DFT results

At the DFT-r2SCAN level, Ge4 In6 Y11 in I4/mmm shows a shortest Y–Ge bond length of 2.82 Å, a shortest In–In distance of 2.95 Å and a shortest Y–In bond length of 3.08 Å.
At the DFT-r2SCAN level, Pd3Ag3Au2 in Pmmm shows a shortest Pd–Ag bond length of 2.82 Å, a shortest Pd–Au bond length of 2.82 Å and a shortest Ag–Ag distance of 2.85 Å.
According to DFT-r2SCAN, Cu1 Dy2 Rb1 S4 in Cmcm has a shortest Cu–S bond length of 2.33 Å, a shortest Dy–S bond length of 2.70 Å and a shortest Rb–S bond length of 3.20 Å.
At the DFT-r2SCAN level, Ni4 Ti1 Zn5 in P4/mmm shows a shortest Ni–Zn bond length of 2.47 Å and a shortest Ti–Ti distance of 2.76 Å.
At the r²SCAN+U+rVV10 level, Cl4 Cr1 F2 Rb2 in Fmmm shows a shortest Cr–F bond length of 1.79 Å, a shortest Cr–Cl bond length of 2.30 Å and a shortest Rb–Cl bond length of 3.32 Å.
According to r²SCAN+U, Cu2 F6 Ni1 Rb2 in C2/m has a shortest Cu–F bond length of 1.86 Å, a shortest Ni–F bond length of 2.01 Å and a shortest Rb–F bond length of 2.78 Å.
According to DFT-r2SCAN, Sb1 Sn5 in P6/mmm has a shortest Sn–Sb bond length of 3.06 Å and a shortest Sn–Sn distance of 3.06 Å.
At the r²SCAN+rVV10 level, Se6 Sn3 Tl2 in C2/m shows a shortest Sn–Se bond length of 2.75 Å and a shortest Tl–Se bond length of 3.18 Å.